Crystal; Symmetry; Case; Method; Position of the lowest unoccupied 4f level (r2SCAN+U) [eV]
Ce2N2Te; I4/mmm; U: 5, valence: 4; r²SCAN+U, with Ce⁴⁺ and U = 5 eV; 1.1